trigonal ordered HfS0.5Se1.5 (No. 156), biaxial ε∥ = -1%, (0001) plane
functional: PBE+D3(BJ)
relative change in the (0001) interplanar spacing: 0.377 %

trigonal Ti3Ta3Ru4Cu2 (No. 164), biaxial ε∥ = -1.2%, (0001) plane
functional: r2SCAN
average volume per atom: 15 Å³ per atom

monoclinic MnNiP2S6 (No. 5)
functional: vdW-DF-cx
net magnetic moment μ: 0.3 μB per atom

trigonal GeSi5C6 (No. 156), uniaxial strain ε = +1.5% along [11-20]
functional: PBEsol
hole eff. mass (directional harmonic avg.): 0.587 m₀
energy difference ΔE with respect to the unstrained lattice: 3.152 meV per atom
uniaxial stress σ (positive in tension): 6.490 GPa

MnAg2Sn (Fm-3m), on the lattice of MnRh2Sn
functional: r2SCAN+rVV10
calculated band gap: 0.0 eV

tetragonal Hf2SnO6 (No. 139), at 4 GPa
functional: PBEsol
hole eff. mass (directional harmonic avg.): 0.869 m₀

tetragonal LaLuAl2O6 (No. 121), at 6 GPa
functional: SevenNet-0 (machine-learned potential)
remark: without LO-TO splitting
highest optical phonon frequency at Γ: 768 cm^-1

high quartz (silicon dioxide), +4.5% equibiaxial strain in (0001), other strain components zero
functional: PBEsol
energy difference ΔE with respect to the unstrained lattice: 46.36 meV per atom
average in-plane stress (σxx + σyy)/2 (tensile > 0): 11.68 GPa

MoReS4, freestanding sheet
functional: LDA
average DOS within approximately ±0.2 eV of the Fermi level: 0.490 states/eV per atom

monoclinic CoNi2Cu (No. 10), -3.6% equibiaxial strain in (010), other strain components zero
functional: PBE
calculated band gap: 0.0 eV

tetragonal Au2ZnSnSe4 (No. 121)
functional: PET-OMAD-S (machine-learned potential)
average volume per atom: 26 Å³ per atom

tetragonal ordered RbCaAs0.5Sb0.5 (No. 99), biaxial ε∥ = +1%, (001) plane
functional: PBEsol
energy difference ΔE with respect to the unstrained lattice: 0.725 meV per atom
average in-plane stress (σxx + σyy)/2 (tensile > 0): 0.338 GPa

monoclinic ordered CdS0.125Se0.875 (No. 6), [100]–[010] shear strain: +4.5%
functional: LDA
hole eff. mass (directional harmonic avg.): 0.153 m₀
energy difference ΔE with respect to the unstrained lattice: 2.499 meV per atom
shear component of the stress tensor: 0.660 GPa

orthorhombic PbHf3C2Ge2 (No. 35)
functional: PBEsol
average DOS within approximately ±0.2 eV of the Fermi level: 0.587 states/eV per atom

TiSn3S4Te4 (R3m)
functional: PET-OMat-S (machine-learned potential)
average volume per atom: 29 Å³ per atom

orthorhombic disodium tungstate (No. 63)
functional: LDA
calculated band gap: 4.5 eV

AuSbPI (Pmc21)
functional: PBE+D3(BJ)
heat of formation: 0.1 eV per atom

trigonal lanthanum yttriate (No. 156)
functional: PBE
average volume per atom: 15 Å³ per atom

monoclinic Mg4Ni3 (No. 12)
functional: MACE-MPA-0 (machine-learned potential)
lowest optical phonon frequency at Γ (imaginary shown as negative): 28.96 cm^-1

orthorhombic ordered Hf0.5Zr0.5O2 (No. 65), biaxial ε∥ = -1.5%, (001) plane
functional: PBE0@PBE
calculated lowest direct band-gap energy E_dir: 6.513 eV

trigonal GeSi2 (No. 156), -3% strain along the [0001] axis, no transverse cell relaxation
functional: PBEsol
lowest optical phonon frequency at Γ (imaginary shown as negative): 65.24 cm^-1

MgZnGe2O6 (R3), +1.6% uniaxial strain along [0001], other dimensions held
functional: rigid-ion Morse (force field)
energy difference ΔE with respect to the unstrained lattice: 2.410 meV per atom
uniaxial stress σ (positive in tension): 4.761 GPa

rhombohedral HfZr2WBr12 (No. 166)
functional: PET-MAD-S 1.6 (machine-learned potential)
heat of formation: -1.1 eV per atom

orthorhombic KScSn2O6 (No. 25)
functional: LAK
heat of formation: -2.3 eV per atom